DFT results

Crystal & Symmetry & System & Theory & Mean density of states in a window of roughly ±0.4 eV centred on E_F [states/eV per atom] \\
\hline
tetragonal GaPd3Pt12 & P4/mmm, #123 & neutral Pd antisite on the Pt site (site 3 of 5), 32-atom cell & DFT (r2SCAN) & 1.211 \\
tetragonal AlCrCu & P4/nmm, #129 & - & DFT (LDA) & 0.471 \\
hexagonal Ga2Ir & P-62m, #189 & Sn substituting for Ga (12-fold site), 1 in 18 & DFT (r2SCAN) & 0.277 \\
Hf2Ti3Rh & R-3m & neutral Rh vacancy, 24-atom cell & hybrid DFT (HSE06) & 0.952 \\